Calculated properties

[HSE] 4H-SiC (P63mc), Al on Si's site next to a vacancy of Si, on the hexagonal site of Si and the quasi-cubic site of Si, net spin 3 μB at charge -2 and 2 μB at charge -3 (remark: the spin is unsure; the pair isn't bound at some charges): mass-weighted displacement ΔQ between the charge states (-2/-3) = 0.78 amu^½ Å, largest displacement of an atom between the charge states (-2/-3) = 0.06 Å
[r²SCAN] bixbyite indium sesquioxide, In-site Au (Au_{In}), In site type: 6 × O at mean 2.19 Å, spin polarization 1 μB at q = +1 and 0 μB at q = 0, metastable minimum used for q = +1 (remark: one charge is never the lowest (negative U)): mass-weighted displacement ΔQ between the charge states (+1/0) = 2.53 amu^½ Å, largest displacement of an atom between the charge states (+1/0) = 0.24 Å
[HISS] orthorhombic HfO₂ (hafnium dioxide) (Pca2₁), O-site N (N_{O}), O site type: 4 × Hf at mean 2.18 Å, spin polarization 0 μB at q = +5 and 1 μB at q = +4, metastable minimum used for q = +4 (remark: it has rearranged away from the named sites; one charge is never the lowest (negative U); an unsure charge correction; a lower structure may be missing): mass-weighted displacement ΔQ between the charge states (+5/+4) = 6.12 amu^½ Å, largest displacement of an atom between the charge states (+5/+4) = 0.31 Å
[HISS] diamond cubic silicon, complex formed by substitutional Te and substitutional Bi (Te_{Si}–Bi_{Si}), overall spin moment 0 μB when the defect charge is +1, 1 μB when it is 0 (remark: it has rearranged away from the named sites; depends on the cell's size): mass-weighted displacement ΔQ between the charge states (+1/0) = 0.73 amu^½ Å, largest displacement of an atom between the charge states (+1/0) = 0.05 Å
[DD-r2SCAN] alpha-aluminium oxide (R3̄c), Al-site vanadium, overall spin moment 0 μB when the defect charge is +2, 1 μB when it is +1: mass-weighted displacement ΔQ between the charge states (+2/+1) = 1.31 amu^½ Å, largest displacement of an atom between the charge states (+2/+1) = 0.13 Å
[DD-r2SCAN] HfSiO4 (I41/amd), Zn on Hf's site, net spin 1 μB at charge -1 and 0 μB at charge -2 (remark: one charge is never the lowest (negative U)): mass-weighted displacement ΔQ between the charge states (-1/-2) = 3.09 amu^½ Å, largest displacement of an atom between the charge states (-1/-2) = 0.20 Å
[r²SCAN] wurtzite gallium(III) nitride, complex formed by a Ga monovacancy and Ga-site Ca (V_{Ga}–Ca_{Ga}), μ_tot(q = -1) = 1 μB, μ_tot(q = -2) = 2 μB, q = -1 in a metastable atomic configuration (remark: may be a broken-symmetry spin state; one charge is never the lowest (negative U); the pair isn't bound at some charges): mass-weighted displacement ΔQ between the charge states (-1/-2) = 2.15 amu^½ Å, largest displacement of an atom between the charge states (-1/-2) = 0.27 Å
[DD-r2SCAN] beta-silicon nitride, complex formed by N-site C and Si-site B (C_{N}–B_{Si}), at the N site with 3 Si neighbors (average distance 1.73 Å), spin moment 0 μB in the 0 charge state and 1 μB in the -1 charge state: mass-weighted displacement ΔQ between the charge states (0/-1) = 3.18 amu^½ Å, largest displacement of an atom between the charge states (0/-1) = 0.53 Å